Calculated properties

- Cu3Ga2Al in P4/mmm, No. 123: HSE06 (remark: without LO-TO splitting) maximum zone-center phonon frequency (no LO-TO splitting) 311 cm^-1